First-principles data

the study of a defect (r2SCAN+rVV10, against HSE06's band edges) run on delta-gallium selenide, phosphorus substituting for selenium finished: defect's formation energy in mid-gap, under the growth that favours it = 0.61 eV